Computed values

YTa(BF₄)₂F₆ in #89 by r2SCAN -> calculated energy gap 6.32 eV
Ag₆BiO₈(CO₃) in #44 by r2SCAN+rVV10 -> G-modulus 30 GPa, Young's modulus 83 GPa
NaAgNi₂V₂O₈ in #2 by r2SCAN+U+rVV10 -> calculated minimum direct band gap 2.77 eV, calculated E_g (with SOC) 2.73 eV
Dy₁₀TiSi₉O₃₄ in #8 by r2SCAN -> depth of the hole polaron level 2.51 eV, self-trapping energy for holes 1.19 eV
LaFeGe₂O₇ in #5 by r2SCAN -> volume per atom 13.9 Å³ per atom
InGaW₃O₁₂ in #198 by PBEsol -> net magnetic moment μ 0.00 μB/atom
HgMnTeO₆ in #163 by r2SCAN+U -> volumetric mass density 7.17 g cm⁻³, decomposition energy (negative if stable) -40 meV per atom
ordered SnSb₀.₅As₀.₅ (0001) in #166 by r2SCAN+rVV10 -> E_vac − E_F 5.32 eV
NaAl₃ in #194 by r2SCAN -> net magnetic moment μ 0.00 μB/atom
GdMg₁₅PSe₁₅ in #107 by r2SCAN -> formation energy from the elements -1.31 eV/atom
Zr₄Ru₇As₆ in #229 by revTPSS -> net magnetic moment μ 0.00 μB/atom
VW₄Pb in #129 by r2SCAN -> formation energy from the elements 0.08 eV/atom